{"compound": "orthorhombic Pca2_1 ZrO₂ with Gd and Ga on 6.25% and 6.25% of the cation sites and compensating V_O on 3.12% of the O sites", "system": "zero external stress, random alloy modelled by one Zr₂₈Gd₂Ga₂O₆₂ SQS", "method": "r2SCAN", "remark": "not checked against measurements", "lattice constant a [Å]": 5.292, "b lattice parameter [Å]": 5.093, "lattice parameter c [Å]": 5.128}